| crystal | system | theory | remark | ΔE_sol (reactant NH3, product H2O) [eV per N] |
|---|---|---|---|---|
| free-standing ZrO2 slab (parent phase: tetragonal P42/nmc, orientation: (101), cation layers: 6) | indexed on a 3.6 × 3.6 × 5.2 Å cell, with 2 H2O taken up on each face, doped with 2 N for O and 1 O vacancy per 45 Å² cell, dopants in the second cation layer | r²SCAN+rVV10 | not checked against measurements; includes a lasting rearrangement of the host | 2.645 |
| freestanding (001)-oriented HfO2 thin film 6 cation layers thick, cut from the ferroelectric orthorhombic Pca2_1 phase | polar axis c, 1×2 cell, with 2 × (OH⁻ added on the positive face and H⁺ added on the negative face), doped with 2 N for O and 1 O vacancy per 52 Å² cell, dopants in the outermost cation layer at the polarization's positive face | r²SCAN+rVV10 | not checked against measurements; includes a lasting rearrangement of the host | 2.325 |